{"formula": "In₂Al₃As₅", "sg": "R3m", "case": "+2% isotropic strain within the (0001) plane", "xc": "LDA", "out-of-plane strain ε⊥ for the (0001) orientation [%]": -1.129}